Li2Ce2Ge3 in Cmcm / DFT-r2SCAN / resistivity times mean free path along worst axis 146 ×10⁻¹⁶ Ω m²
YMg2Cu9 in P63/mmc, #194 / DFT-r2SCAN / resistivity times mean free path along worst axis 20.0 ×10⁻¹⁶ Ω m²
Nb4AuGeC2 in P-6m2, #187 / DFT-r2SCAN / resistivity times mean free path along worst axis 20.7 ×10⁻¹⁶ Ω m²
YIrZn in P-62m, #189 / DFT-r2SCAN / resistivity times mean free path along worst axis 20.6 ×10⁻¹⁶ Ω m²
Mg2Pt6B in P4/mmm, #123 / DFT-r2SCAN / resistivity times mean free path along worst axis 17.7 ×10⁻¹⁶ Ω m²
Ba4Pd3Au in Pmm2 / DFT-r2SCAN / resistivity times mean free path along worst axis 34.3 ×10⁻¹⁶ Ω m²
Hf3Co2 in C2/m, #12 / DFT-r2SCAN / resistivity times mean free path along worst axis 34.8 ×10⁻¹⁶ Ω m² / spin polarisation of current 8 %
Y3Rh2PtZn3 in P-62m, #189 / DFT-r2SCAN / resistivity times mean free path along worst axis 18.7 ×10⁻¹⁶ Ω m²
YB in Pnma, #62 / DFT-r2SCAN / resistivity times mean free path along worst axis 152 ×10⁻¹⁶ Ω m²
FeNi3B2 in Fmm2 / DFT-r2SCAN / resistivity times mean free path along worst axis 12.4 ×10⁻¹⁶ Ω m² / spin polarisation of current 47 %
Sr2MgPd2 in C2/m / DFT-r2SCAN / resistivity times mean free path along worst axis 27.8 ×10⁻¹⁶ Ω m²
Ca3W3N5 in P-1, #2 / DFT-r2SCAN / resistivity times mean free path along worst axis 178 ×10⁻¹⁶ Ω m²
ErRh2Ge2 in I4/mmm, #139 / DFT-r2SCAN / resistivity times mean free path along worst axis 20.5 ×10⁻¹⁶ Ω m²
CaNiPt2 in R-3m, #166 / DFT-r2SCAN / resistivity times mean free path along worst axis 28.8 ×10⁻¹⁶ Ω m² / spin polarisation of current -6 %
Mg14ZrBi in P-6m2, #187 / DFT-r2SCAN / resistivity times mean free path along worst axis 30.7 ×10⁻¹⁶ Ω m²
Fe4Ge in P-1, #2 / DFT-r2SCAN / resistivity times mean free path along worst axis 14.8 ×10⁻¹⁶ Ω m² / spin polarisation of current 73 %
TiMoGe4 in Cmmm, #65 / DFT-r2SCAN / resistivity times mean free path along worst axis 16.4 ×10⁻¹⁶ Ω m²
ScZrAg6 in Pmm2 / DFT-r2SCAN / resistivity times mean free path along worst axis 22.9 ×10⁻¹⁶ Ω m²
Sc5Ag4Ga in P4/mmm / DFT-r2SCAN / resistivity times mean free path along worst axis 19.9 ×10⁻¹⁶ Ω m²
Pt2CuGe in P4/mmm, #123 / DFT-r2SCAN / resistivity times mean free path along worst axis 16.1 ×10⁻¹⁶ Ω m²
beta-V4As3 / DFT-r2SCAN / resistivity times mean free path along worst axis 71.4 ×10⁻¹⁶ Ω m²
Mg2TaPd8 in C2/m / DFT-r2SCAN / resistivity times mean free path along worst axis 23.6 ×10⁻¹⁶ Ω m²
V2MoGe6 in C222, #21 / DFT-r2SCAN / resistivity times mean free path along worst axis 48.1 ×10⁻¹⁶ Ω m²
Rh5Ir6Cu in Immm / DFT-r2SCAN / resistivity times mean free path along worst axis 9.20 ×10⁻¹⁶ Ω m²